{"formula": "TiVO4", "sg": "Pnc2", "case": "neutral O vacancy (next to 1 Ti and 2 V), 24-atom cell", "xc": "HSE06", "density of states within about 0.4 eV of the Fermi level [states/eV per atom]": 0.010, "net spin moment of the cell [μB]": 6, "largest spin moment on one atom [μB]": 1.521}
{"formula": "Ca2MgP3Pt7", "sg": "I-4m2", "case": "neutral vacancy on the Ca sublattice (VCa), 26-atom cell, from the pure elements", "xc": "LDA", "remark": "doubtful: it includes the strain energy of another functional's geometry", "defect formation energy [eV]": 4.82}
{"formula": "TiMo5Al2", "sg": "P-4m2", "case": "Cd substituting for Al, 1 in 8", "xc": "vdW-DF2", "density of states within about 0.4 eV of the Fermi level [states/eV per atom]": 0.742}
{"formula": "Sn4SSe7", "sg": "Cm", "case": "sheet, 2 layers", "xc": "SCAN", "theoretical smallest direct gap [eV]": 1.074}
{"formula": "CoCr2", "sg": "I4/mmm", "case": "(110) slab, 8.5 Å film", "xc": "optB88-vdW", "density of states within about 0.2 eV of the Fermi level [states/eV per atom]": 1.185}
{"formula": "W2B", "sg": "I4/mcm", "case": "Sr substituting for W, 1 in 16", "xc": "LDA", "density of states within about 0.4 eV of the Fermi level [states/eV per atom]": 0.520}
{"formula": "scandium thiophosphate", "case": "Pb replacing Sc (PbSc) in a sheet, 1 in 6", "xc": "r²SCAN", "ionization potential [eV]": 6.59}
{"formula": "nickel selenide", "sg": "P-3m1", "xc": "rVV10", "energy of formation [eV per atom]": -0.22, "experiment": "NiSe (phase not stated): formation enthalpy -14.1 kcal/mol, or -0.306 eV/atom (298 K)"}
{"formula": "Pd10Au2SbAs", "sg": "I4/mmm", "xc": "SCAN", "theoretical band gap [eV]": 0.00}
{"formula": "CuGe2IrLa", "sg": "I-4m2", "case": "(100) slab, 8.3 Å film", "xc": "PBEsol", "theoretical band gap [eV]": 0.00}
{"formula": "V2W", "sg": "P-3m1", "xc": "SevenNet-l3i5 (machine-learned potential)", "bulk modulus [GPa]": 206}
{"formula": "iron diboride", "sg": "P63/mmc", "case": "(10-10) slab, 4.8 Å film", "xc": "optPBE-vdW", "density of states within about 0.2 eV of the Fermi level [states/eV per atom]": 0.469, "spin polarisation near the Fermi level [%]": -34.86, "largest spin moment on one atom [μB]": 0.821}
{"formula": "At6Cs2Po", "sg": "Fm-3m", "case": "(111) slab, 20.7 Å film", "xc": "HISS", "electron affinity [eV]": 4.23}
{"formula": "IrNi7", "sg": "Fm-3m", "case": "In replacing Ir (InIr), 1 in 4", "xc": "r²SCAN", "density of states within about 0.4 eV of the Fermi level [states/eV per atom]": 1.093, "spin polarisation near the Fermi level [%]": -67.48, "largest spin moment on one atom [μB]": 0.934}
{"formula": "Ag8Ga", "sg": "I4/mmm", "xc": "r²SCAN+SOC", "remark": "doubtful: it includes the strain energy of another functional's geometry", "energy of formation [eV per atom]": 0.00}
{"formula": "AgO2Rb", "sg": "Cmcm", "case": "(100) slab, 11.6 Å film", "xc": "r²SCAN", "ionization potential [eV]": 4.09}
{"formula": "CMoTi", "sg": "R3m", "case": "S replacing C (SC) (site 2 of 2), 1 in 8", "xc": "r²SCAN", "substitution energy [eV]": 0.64}
{"formula": "AgBi2S3F", "sg": "P21/m", "case": "(010) surface, 7.9 Å film", "xc": "HSE06", "theoretical smallest direct gap [eV]": 2.261}
{"formula": "IrNi5", "sg": "Cm", "case": "(010) slab, 7.6 Å film", "xc": "vdW-DF", "remark": "doubtful: it includes the strain energy of another functional's geometry", "surface energy [J/m²]": 2.35}
{"formula": "Cu2GaZr", "sg": "P63/mmc", "case": "(10-10) slab, 10.8 Å film", "xc": "r²SCAN", "surface energy [J/m²]": 2.19}
{"formula": "Nb6MoMn", "sg": "Cmmm", "xc": "SevenNet-0 (machine-learned potential)", "energy of formation [eV per atom]": -0.07}
{"formula": "AlCu2Ni", "sg": "P4/mmm", "xc": "r²SCAN+rVV10", "energy of formation [eV per atom]": -0.28}
{"formula": "rhombohedral bismuth ferrite", "sg": "R3c", "case": "Si replacing Fe (SiFe), 1 in 6", "xc": "vdW-DF-C09", "remark": "doubtful: the moment doesn't fit the electron count, so bands are partly filled on this k-mesh", "net spin moment of the cell [μB]": 4.215, "largest spin moment on one atom [μB]": 3.707}
{"formula": "AgCNO", "sg": "P21/m", "case": "sheet, 3 layers", "xc": "vdW-DF-C09", "electron affinity [eV]": 4.24}
{"formula": "Ag3GeSi2Y3", "sg": "P31m", "case": "Sb replacing Si (SbSi), 1 in 6", "xc": "LDA", "remark": "doubtful: it includes the strain energy of another functional's geometry", "substitution energy [eV]": -0.09}
{"formula": "Ge2Nb2Ti", "sg": "P4/mbm", "xc": "PBEsol", "energy of formation [eV per atom]": -0.63}
{"formula": "NbO2", "sg": "P21/c", "xc": "SevenNet-0 (machine-learned potential)", "energy of formation [eV per atom]": -2.46, "experiment": "NbO2 (I41/a): formation enthalpy -796.2 kJ/mol (298 K)"}
{"formula": "MgZn4Se4Te", "sg": "Imm2", "case": "(010) surface, 8.2 Å film", "xc": "SG4", "theoretical smallest direct gap [eV]": 1.669}
{"formula": "Br2Cl4Tl2Zr", "sg": "C2/m", "xc": "HSE06", "lattice constant a [Å]": 13.33, "lattice constant b [Å]": 7.245, "lattice constant c [Å]": 7.622, "density [g/cm³]": 4.510, "mean distance to the nearest neighbour [Å]": 2.697, "β of the conventional cell [°]": 126.7}
{"formula": "AlFeMnRu", "sg": "R3m", "case": "neutral vacancy on the Fe sublattice (VFe), 32-atom cell, from the pure elements", "xc": "MACE-MPA-0 (machine-learned potential)", "defect formation energy [eV]": 1.12}
{"formula": "MgN2Zr", "case": "(001) film, about 11 Å thick ({11-20} on the underlying hexagonal axes), with Cu for the outermost Mg", "xc": "HSE06", "density of states within about 0.2 eV of the Fermi level [states/eV per atom]": 0.045}
{"formula": "AcHO", "sg": "R-3m", "case": "(10-10) slab, 7.2 Å film", "xc": "r²SCAN", "electron affinity [eV]": 1.61}